{"formula": "gas-phase reaction GaEt3(PH3) → GaEt3 + PH3", "xc": "a collision-limit estimate on r²SCAN-D4//PBE0-D3(BJ)", "remark": "not checked against measurements", "upper-bound log10 k(p→∞) at 200 °C, with k in s⁻¹": 13.0}
{"formula": "gas-phase reaction LaCp3(NHMe2) → LaCp3 + HNMe2", "xc": "a collision-limit estimate on ωB97M(2)//PBE0-D3(BJ)", "remark": "not checked against measurements", "upper-bound log10 k(p→∞) at 200 °C, with k in s⁻¹": 8.9, "upper-bound log10 k(p→∞) at 300 °C, with k in s⁻¹": 10.5, "upper-bound log10 k(p→∞) at 400 °C, with k in s⁻¹": 11.6}
{"formula": "gas-phase reaction ReCp(CO)2(py) → ReCp(CO)2 + pyridine", "case": "py: pyridine", "xc": "a collision-limit estimate on ωB97M(2)//PBE0-D3(BJ)", "remark": "not checked against measurements", "upper-bound log10 k(p→∞) at 200 °C, with k in s⁻¹": -3.3, "upper-bound log10 k(p→∞) at 300 °C, with k in s⁻¹": 0.6, "upper-bound log10 k(p→∞) at 400 °C, with k in s⁻¹": 3.3}
{"formula": "gas-phase reaction ZrCl3(OtBu) → ZrCl3 + OtBu", "xc": "a collision-limit estimate on r²SCAN-D4//PBE0-D3(BJ)", "remark": "not checked against measurements", "upper-bound log10 k(p→∞) at 200 °C, with k in s⁻¹": -34.4, "upper-bound log10 k(p→∞) at 300 °C, with k in s⁻¹": -25.1, "upper-bound log10 k(p→∞) at 400 °C, with k in s⁻¹": -18.5}
{"formula": "the gas-phase reaction Si(NMe2)3(NEtMe) → Si(NMe2)3 + NEtMe", "xc": "a collision-limit estimate on ωB97M(2)//PBE0-D3(BJ)", "remark": "not checked against measurements", "upper-bound log10 k(p→∞) at 200 °C, with k in s⁻¹": -24.8, "upper-bound log10 k(p→∞) at 300 °C, with k in s⁻¹": -16.7, "upper-bound log10 k(p→∞) at 400 °C, with k in s⁻¹": -11.1}
{"formula": "gas-phase reaction AlH2(hmds) → AlH2 + hmds", "case": "hmds: bis(trimethylsilyl)amido", "xc": "a collision-limit estimate on ωB97M-V//PBE0-D3(BJ)", "remark": "not checked against measurements", "upper-bound log10 k(p→∞) at 200 °C, with k in s⁻¹": -32.8, "upper-bound log10 k(p→∞) at 300 °C, with k in s⁻¹": -23.7, "upper-bound log10 k(p→∞) at 400 °C, with k in s⁻¹": -17.3}
{"formula": "gas-phase reaction SiH2(SMe2) → SiH2 + Me2S", "xc": "a collision-limit estimate on PBE0-D3(BJ)", "remark": "not checked against measurements", "upper-bound log10 k(p→∞) at 200 °C, with k in s⁻¹": 2.7, "upper-bound log10 k(p→∞) at 300 °C, with k in s⁻¹": 5.2, "upper-bound log10 k(p→∞) at 400 °C, with k in s⁻¹": 6.9}
{"formula": "gas-phase reaction NiCl2(NH3) → NiCl2 + NH3", "xc": "a collision-limit estimate on r²SCAN-D4//PBE0-D3(BJ)", "remark": "not checked against measurements", "upper-bound log10 k(p→∞) at 200 °C, with k in s⁻¹": 3.5, "upper-bound log10 k(p→∞) at 300 °C, with k in s⁻¹": 5.7, "upper-bound log10 k(p→∞) at 400 °C, with k in s⁻¹": 7.3}
{"formula": "gas-phase reaction Mg(iPrCp)2 → Mg(iPrCp) + iPrCp", "xc": "a collision-limit estimate on PBE0-D3(BJ)", "remark": "not checked against measurements", "upper-bound log10 k(p→∞) at 200 °C, with k in s⁻¹": -14.3, "upper-bound log10 k(p→∞) at 300 °C, with k in s⁻¹": -8.1, "upper-bound log10 k(p→∞) at 400 °C, with k in s⁻¹": -3.7}
{"formula": "gas-phase reaction Ir(allyl)(C2H4)2 → Ir(C2H4)2 + allyl", "xc": "a collision-limit estimate on r²SCAN-D4//PBE0-D3(BJ)", "remark": "not checked against measurements", "upper-bound log10 k(p→∞) at 200 °C, with k in s⁻¹": -8.0, "upper-bound log10 k(p→∞) at 300 °C, with k in s⁻¹": -3.2, "upper-bound log10 k(p→∞) at 400 °C, with k in s⁻¹": 0.2}
{"formula": "gas-phase reaction Si(NMe2)3(NEt2) → Si(NMe2)2(NEt2) + NMe2", "xc": "a collision-limit estimate on PBE0-D3(BJ)", "remark": "not checked against measurements", "upper-bound log10 k(p→∞) at 200 °C, with k in s⁻¹": -21.8, "upper-bound log10 k(p→∞) at 300 °C, with k in s⁻¹": -14.4, "upper-bound log10 k(p→∞) at 400 °C, with k in s⁻¹": -9.2}
{"formula": "gas-phase reaction GaMe2Br → GaMeBr + Me", "xc": "a collision-limit estimate on r²SCAN-D4//PBE0-D3(BJ)", "remark": "not checked against measurements", "upper-bound log10 k(p→∞) at 200 °C, with k in s⁻¹": -13.2, "upper-bound log10 k(p→∞) at 300 °C, with k in s⁻¹": -7.7, "upper-bound log10 k(p→∞) at 400 °C, with k in s⁻¹": -3.8}
{"formula": "the gas-phase reaction [GaMe]2 → 2 GaMe", "xc": "a collision-limit estimate on r²SCAN-D4//PBE0-D3(BJ)", "remark": "not checked against measurements", "upper-bound log10 k(p→∞) at 200 °C, with k in s⁻¹": 10.5, "upper-bound log10 k(p→∞) at 300 °C, with k in s⁻¹": 11.5, "upper-bound log10 k(p→∞) at 400 °C, with k in s⁻¹": 12.2}
{"formula": "gas-phase reaction BHEt2 → BHEt + Et", "xc": "a collision-limit estimate on CCSD(T)//PBE0-D3(BJ)", "remark": "not checked against measurements", "upper-bound log10 k(p→∞) at 200 °C, with k in s⁻¹": -26.0, "upper-bound log10 k(p→∞) at 300 °C, with k in s⁻¹": -17.9, "upper-bound log10 k(p→∞) at 400 °C, with k in s⁻¹": -12.3}
{"formula": "gas-phase reaction As(NEt2)3 → As(NEt2)2 + NEt2", "xc": "a collision-limit estimate on ωB97M-V//PBE0-D3(BJ)", "remark": "not checked against measurements", "upper-bound log10 k(p→∞) at 200 °C, with k in s⁻¹": -4.1, "upper-bound log10 k(p→∞) at 300 °C, with k in s⁻¹": 0.3, "upper-bound log10 k(p→∞) at 400 °C, with k in s⁻¹": 3.3}
{"formula": "the gas-phase reaction InF3(thf) → InF3 + THF", "case": "thf: tetrahydrofuran", "xc": "a collision-limit estimate on CCSD(T)//PBE0-D3(BJ)", "remark": "not checked against measurements", "upper-bound log10 k(p→∞) at 200 °C, with k in s⁻¹": 3.3, "upper-bound log10 k(p→∞) at 300 °C, with k in s⁻¹": 5.8, "upper-bound log10 k(p→∞) at 400 °C, with k in s⁻¹": 7.5}
{"formula": "the gas-phase reaction Bi(hmds)3 → Bi(hmds)2 + hmds", "case": "hmds: bis(trimethylsilyl)amido", "xc": "a collision-limit estimate on ωB97M(2)//PBE0-D3(BJ)", "remark": "not checked against measurements", "upper-bound log10 k(p→∞) at 200 °C, with k in s⁻¹": -1.9, "upper-bound log10 k(p→∞) at 300 °C, with k in s⁻¹": 2.7, "upper-bound log10 k(p→∞) at 400 °C, with k in s⁻¹": 5.8}
{"formula": "gas-phase reaction GeMe(OH)3 → GeMe(OH)2 + OH", "xc": "a collision-limit estimate on ωB97M-V//PBE0-D3(BJ)", "remark": "not checked against measurements", "upper-bound log10 k(p→∞) at 200 °C, with k in s⁻¹": -30.1, "upper-bound log10 k(p→∞) at 300 °C, with k in s⁻¹": -21.6, "upper-bound log10 k(p→∞) at 400 °C, with k in s⁻¹": -15.6}
{"formula": "gas-phase reaction GeMe3(GeH3) → GeMe3 + GeH3", "xc": "a collision-limit estimate on ωB97M(2)//PBE0-D3(BJ)", "remark": "not checked against measurements", "upper-bound log10 k(p→∞) at 200 °C, with k in s⁻¹": -14.7, "upper-bound log10 k(p→∞) at 300 °C, with k in s⁻¹": -8.9, "upper-bound log10 k(p→∞) at 400 °C, with k in s⁻¹": -4.9}
{"formula": "gas-phase reaction B(NMe2)(OH)2 → B(OH)2 + NMe2", "xc": "a collision-limit estimate on r²SCAN-D4//PBE0-D3(BJ)", "remark": "not checked against measurements", "upper-bound log10 k(p→∞) at 200 °C, with k in s⁻¹": -30.2, "upper-bound log10 k(p→∞) at 300 °C, with k in s⁻¹": -21.6, "upper-bound log10 k(p→∞) at 400 °C, with k in s⁻¹": -15.5}
{"formula": "gas-phase reaction TiCl3(acac) → TiCl2(acac) + Cl", "case": "acac: acetylacetonato", "xc": "a collision-limit estimate on CCSD(T)//PBE0-D3(BJ)", "remark": "not checked against measurements", "upper-bound log10 k(p→∞) at 200 °C, with k in s⁻¹": -16.0, "upper-bound log10 k(p→∞) at 300 °C, with k in s⁻¹": -10.3, "upper-bound log10 k(p→∞) at 400 °C, with k in s⁻¹": -6.3}
{"formula": "the gas-phase reaction ZrCl3(NHMe) → ZrCl3 + NHMe", "xc": "a collision-limit estimate on ωB97M(2)//PBE0-D3(BJ)", "remark": "not checked against measurements", "upper-bound log10 k(p→∞) at 200 °C, with k in s⁻¹": -25.1, "upper-bound log10 k(p→∞) at 300 °C, with k in s⁻¹": -17.5, "upper-bound log10 k(p→∞) at 400 °C, with k in s⁻¹": -12.2}
{"formula": "gas-phase reaction TeMe(NMe2) → TeMe + NMe2", "xc": "a collision-limit estimate on ωB97M-V//PBE0-D3(BJ)", "remark": "not checked against measurements; spin-orbit coupling is treated only roughly", "upper-bound log10 k(p→∞) at 200 °C, with k in s⁻¹": 0.6, "upper-bound log10 k(p→∞) at 300 °C, with k in s⁻¹": 3.8, "upper-bound log10 k(p→∞) at 400 °C, with k in s⁻¹": 6.0}
{"formula": "gas-phase reaction BMe2(CH2Ph) → BMe2 + CH2Ph", "xc": "a collision-limit estimate on ωB97M(2)//PBE0-D3(BJ)", "remark": "not checked against measurements", "upper-bound log10 k(p→∞) at 200 °C, with k in s⁻¹": -23.2, "upper-bound log10 k(p→∞) at 300 °C, with k in s⁻¹": -15.7, "upper-bound log10 k(p→∞) at 400 °C, with k in s⁻¹": -10.4}
{"formula": "gas-phase reaction GeH3(NHtBu) → GeH3 + NHtBu", "xc": "a collision-limit estimate on r²SCAN-D4//PBE0-D3(BJ)", "remark": "not checked against measurements", "upper-bound log10 k(p→∞) at 200 °C, with k in s⁻¹": -13.9, "upper-bound log10 k(p→∞) at 300 °C, with k in s⁻¹": -8.2, "upper-bound log10 k(p→∞) at 400 °C, with k in s⁻¹": -4.2}
{"formula": "gas-phase reaction [BiI3]2 → 2 BiI3", "xc": "a collision-limit estimate on ωB97M-V//PBE0-D3(BJ)", "remark": "not checked against measurements; at the collision or kT/h limit", "upper-bound log10 k(p→∞) at 200 °C, with k in s⁻¹": 13.0}
{"formula": "gas-phase reaction InH3(AsH3) → InH3 + AsH3", "xc": "a collision-limit estimate on r²SCAN-D4//PBE0-D3(BJ)", "remark": "not checked against measurements", "upper-bound log10 k(p→∞) at 200 °C, with k in s⁻¹": 11.9, "upper-bound log10 k(p→∞) at 300 °C, with k in s⁻¹": 12.5, "upper-bound log10 k(p→∞) at 400 °C, with k in s⁻¹": 12.9}
{"formula": "gas-phase reaction RhCp(CO)(PMe3) → RhCp(CO) + PMe3", "xc": "a collision-limit estimate on ωB97M(2)//PBE0-D3(BJ)", "remark": "not checked against measurements; a ground state's spin is unsure", "upper-bound log10 k(p→∞) at 200 °C, with k in s⁻¹": -10.5, "upper-bound log10 k(p→∞) at 300 °C, with k in s⁻¹": -5.3, "upper-bound log10 k(p→∞) at 400 °C, with k in s⁻¹": -1.7}
{"formula": "gas-phase reaction GeCl3I → GeCl2I + Cl", "xc": "a collision-limit estimate on r²SCAN-D4//PBE0-D3(BJ)", "remark": "not checked against measurements", "upper-bound log10 k(p→∞) at 200 °C, with k in s⁻¹": -20.5, "upper-bound log10 k(p→∞) at 300 °C, with k in s⁻¹": -13.9, "upper-bound log10 k(p→∞) at 400 °C, with k in s⁻¹": -9.2}
{"formula": "the gas-phase reaction Ti(CH2Ph)Cl3 → TiCl3 + CH2Ph", "xc": "a collision-limit estimate on r²SCAN-D4//PBE0-D3(BJ)", "remark": "not checked against measurements", "upper-bound log10 k(p→∞) at 200 °C, with k in s⁻¹": -1.2, "upper-bound log10 k(p→∞) at 300 °C, with k in s⁻¹": 2.4, "upper-bound log10 k(p→∞) at 400 °C, with k in s⁻¹": 4.9}
{"formula": "gas-phase reaction Hf(iBu)4 → Hf(iBu)3 + iBu", "xc": "a collision-limit estimate on r²SCAN-D4//PBE0-D3(BJ)", "remark": "not checked against measurements", "upper-bound log10 k(p→∞) at 200 °C, with k in s⁻¹": -12.8, "upper-bound log10 k(p→∞) at 300 °C, with k in s⁻¹": -6.9, "upper-bound log10 k(p→∞) at 400 °C, with k in s⁻¹": -2.8}
{"formula": "gas-phase reaction NiI2 → NiI + I", "xc": "a collision-limit estimate on ωB97M(2)//PBE0-D3(BJ)", "remark": "not checked against measurements; spin-orbit coupling is treated only roughly", "upper-bound log10 k(p→∞) at 200 °C, with k in s⁻¹": -8.2, "upper-bound log10 k(p→∞) at 300 °C, with k in s⁻¹": -3.9, "upper-bound log10 k(p→∞) at 400 °C, with k in s⁻¹": -0.9}